1. ZrAuGa₂ (#123), (101) facet: r2SCAN E_vac − E_F 4.36 eV
2. LaScCu₄ (#191), (10-13) facet: r2SCAN E_vac − E_F 3.33 eV
3. Al₈SbAs₇ (#216): HSE06 with spin-orbit coupling where it matters, at 300 K HSE06 hole DOS mass 0.79 m_0
4. AgZn2AlSe4 (I-4): G0W0 with spin-orbit coupling theoretical bandgap energy 2.31 eV
5. NaMn₇O₁₂ (#204), (211) facet: r2SCAN surface energy σ 1.35 J/m2
6. Cu2CdSnTe3S (Cm), face: (2 2 1): a search for surface states (r2SCAN) (remark: a narrow gap among heavy atoms, without spin-orbit coupling) theoretical total extent of surface states into the band gap 0.00 eV, theoretical extent of occupied surface states into the band gap 0.00 eV, theoretical extension of empty surface states into the gap from the conduction band edge 0.00 eV
7. Pb₂Bi₂Se₅ (#164), orbitals: Bi Pb Se: r2SCAN+rVV10 relative Se-p weight at the valence band edge of the isolated layer 63 %, proportion of bismuth s states at the bottom of the conduction band of a free-standing single layer 0.00 %, Bi p-projected share of the lowest unoccupied states of the isolated monolayer 42 %, proportion of lead s states at the bottom of the conduction band of a free-standing single layer 0.00 %, Pb p-projected share of the lowest unoccupied states of the isolated monolayer 31 %, proportion of selenium s states at the bottom of the conduction band of a free-standing single layer 19 %
8. AlSiP₃ (#62), neutral point defect V_Al: r2SCAN change in net spin moment caused by a single vacancy 0.00 μB
9. Zn₁₆Ge₈Si₇BN₃₂ (#1): r2SCANh average volume per atom 10.6 Å^3/atom
10. Sm₈Pd₇GaSb₁₆ (#119), no spin: r2SCAN formation energy per atom -0.90 eV/atom
11. Y8Sc7GaO24 (P-1): r2SCAN0 average volume per atom 11.9 Å^3/atom
12. Ag₂BeSiTe₄ (#82), neutral point defect V_Te, Te-rich: r2SCAN+rVV10 energy of formation 2.13 eV
13. K₂Pb₂Ge₂O₇ (#147): HSE06 formation energy per atom -1.62 eV/atom
14. alpha-tin monoselenide (#62), neutral point defect V_Se: r2SCAN+rVV10 change in net spin moment caused by a single vacancy 0.00 μB
15. C6O3N6 (P63/m), (10-10) surface: r2SCAN+rVV10 surface energy σ 0.12 J/m2
16. Zr2SnC MAX phase (P63/mmc): r2SCAN calculated density 7.19 g/cm³, E_coh 6.44 eV/atom, DOS at E_F 0.39 per eV per atom [observed: density 7.2 g/cm³ (theoretical density from lattice parameters)]